DFT results

hexagonal niobium diselenide in P6$_3$/mmc, 2D slab, 2 layers | PBE+D3(BJ) (remark: doubtful) | energy of cleavage: 0.66 J/m²
monoclinic SnGeSb$_4$Se$_8$ in C2/m, 2D slab, 2 layers | rVV10 | energy of cleavage: 0.40 J/m²
monoclinic As$_4$P$_3$I$_3$ in Cm, 2D slab, 1 layer | PBE+D3(BJ) | energy of cleavage: 0.36 J/m²
monoclinic BiSbS$_3$ in P2$_1$/m, 2D slab, 3 layers | r2SCAN+D3(BJ)-ATM | energy of cleavage: 0.22 J/m²
orthorhombic antimony triselenide in Pnma, 2D slab, 1 layer | PET-OMAD-S+D3(BJ) (machine-learned potential) | energy of cleavage: 0.90 J/m²
orthorhombic indium(I) bromide in Cmcm, 2D slab, 3 layers | DFT-LDA | energy of cleavage: 0.38 J/m²
NbS2 in P63/mmc, sheet, 4 layers | PBE+D3(BJ) | energy of cleavage: 0.63 J/m²
monoclinic TaMoSe$_4$ in Cm, 2D slab, 1 layer | MS2 (remark: doubtful: it includes the strain energy of another functional's geometry) | energy of cleavage: 0.01 J/m²
1T-hafnium diselenide, 2D slab, 1 layer | PBE+D3(BJ) | energy of cleavage: 0.43 J/m²
NbSeTe in P-3m1, sheet, 1 layer | PBE+D3(BJ) | energy of cleavage: 0.59 J/m²
BN in P-6m2, sheet, 3 layers | DFT-LDA | energy of cleavage: 0.19 J/m²
rhombohedral TlGaTeS in R3m, 2D slab, 4 layers | r2SCAN+SOC (remark: doubtful: it includes the strain energy of another functional's geometry) | energy of cleavage: 0.03 J/m²